Simulation summary

When NaTlTe (P4/nmm) is calculated with AMSET without the carriers' screening of phonons (r2SCAN's bands fitted to HSE06's, with spin-orbit coupling), the μ<sub>p</sub> at 600 K from AMSET is 12 cm² V⁻¹ s⁻¹, the peak thermoelectric power factor (PF) for holes calculated with AMSET at 600 K is 19.7 μW/(cm K²), the p-type Seebeck coefficient S (10¹⁹ cm⁻³, 600 K, AMSET) is 480 μV/K, the figure of merit zT at 600 K and optimal hole doping, using an assumed value of κ<sub>l</sub> is 0.78, the μ<sub>h</sub> (AMSET, 600 K, second-best axis) is 17 cm² V⁻¹ s⁻¹ and the polar optical phonon scattering rate of holes in the pure crystal at 600 K is 283.7 per ps.

When wurtz-stannite Ag<sub>2</sub>CdGeS<sub>4</sub> is calculated with AMSET without the carriers' screening of phonons (r2SCAN's bands fitted to HSE06's, with spin-orbit coupling), the μ<sub>p</sub> at 600 K from AMSET is 6 cm² V⁻¹ s⁻¹, the peak thermoelectric power factor (PF) for holes calculated with AMSET at 600 K is 5.2 μW/(cm K²), the p-type Seebeck coefficient S (10¹⁹ cm⁻³, 600 K, AMSET) is 432 μV/K, the figure of merit zT at 600 K and optimal hole doping, using an assumed value of κ<sub>l</sub> is 0.25, the μ<sub>h</sub> (AMSET, 600 K, second-best axis) is 3 cm² V⁻¹ s⁻¹ and the polar optical phonon scattering rate of holes in the pure crystal at 600 K is 234.6 per ps.

When CdZn<sub>3</sub>S<sub>4</sub> (Pmn2<sub>1</sub>, No. 31) (temperature: 600, bands: hse06, carriers: holes, doping: 19) is calculated with AMSET without the carriers' screening of phonons (r2SCAN's bands fitted to HSE06's, without spin-orbit coupling), the μ<sub>p</sub> at 600 K from AMSET is 6 cm² V⁻¹ s⁻¹, the μ<sub>h</sub> (AMSET, 600 K, second-best axis) is 6 cm² V⁻¹ s⁻¹, the relative contribution of polar optical phonons to hole scattering in the pure crystal at 600 K is 96 %, the polar optical phonon scattering rate of holes in the pure crystal at 600 K is 232.5 per ps, the hole drift mobility μ computed using AMSET at a carrier density of 10¹⁹ cm⁻³ and 600 K is 5 cm² V⁻¹ s⁻¹ and the p-type conductivity at p = 10¹⁹ cm⁻³ and 600 K (AMSET) is 9 S/cm.

We ran AMSET without the carriers' screening of phonons (r2SCAN's bands fitted to HSE06's, with spin-orbit coupling) on IrTe<sub>6</sub>Br<sub>3</sub> (R-3c, No. 167) and found that its μ<sub>p</sub> at 600 K from AMSET is 8 cm² V⁻¹ s⁻¹, its peak thermoelectric power factor (PF) for holes calculated with AMSET at 600 K is 5.7 μW/(cm K²), its p-type Seebeck coefficient S (10¹⁹ cm⁻³, 600 K, AMSET) is 391 μV/K, its figure of merit zT at 600 K and optimal hole doping, using an assumed value of κ<sub>l</sub> is 0.28, its μ<sub>h</sub> (AMSET, 600 K, second-best axis) is 7 cm² V⁻¹ s⁻¹ and its polar optical phonon scattering rate of holes in the pure crystal at 600 K is 234.1 per ps.